Calculated properties

HSE06 hybrid DFT predicts that hexagonal KBaSb [P6_3/mmc, No. 194] has a calculated E_gap of 0.8 eV.
rSCAN predicts that AgSb [Pmma] has a calculated E_gap of 0.0 eV.